Calculated properties

crystal & symmetry & theory & B$_0$ [GPa] \\
\hline
CuAlSeS & Cc, monoclinic & r2SCAN & 79 \\
RbHI$_2$ & I4/mcm, tetragonal & vdW-DF-cx & 10 \\